Computed values

Within PET-OMAD-S (machine-learned potential), intermetallic Y2Pd2Ga in P4/mbm is found to have a shear modulus (Hill average) of 34.34 GPa, a Young's modulus (Hill average) of 91.45 GPa, an elastic constant C11 of 120.7 GPa, an elastic constant C12 of 73.18 GPa, an elastic constant C13 of 74.88 GPa and an elastic constant C33 of 128.4 GPa. Within r2SCAN+SOC, the (001) surface of Ir2RhAl8 in Immm (11.4 Å film) is found to have a work function of 4.66 eV. Ag substituting for Ti (AgTi) in titanium silicide TiSi2 in P3212 (1 of 9 replaced) was studied in GGA-PBEsol, where its density of states within about 0.4 eV of the Fermi level equals 0.380 states/eV per atom. ordered Ga0.2Al0.8P0.4Sb0.6(010) surface in Cm (thickness t = 8.3 Å) was studied in HSE, where its electron affinity equals 4.00 eV. The (110) surface of Ba2ZnIn in Fm-3m (8.7 Å film) was studied in r²SCAN, where its density of states within about 0.2 eV of the Fermi level equals 0.927 states/eV per atom. the magnesium gallium telluride MgGa2Te4 in R-3m was studied in r2SCAN+D3(BJ), where its energy of formation equals -0.55 eV/atom. Within r²SCAN, a (110)-oriented surface of cesium rubidium iron fluoride Cs2RbFeF6 in Fm-3m (thickness t = 13.0 Å) is found to have an ionization energy of 5.76 eV. CaZrGe2O7 in C2 was studied in GGA-PBEsol, where its mean electron mass equals 0.49 m_e.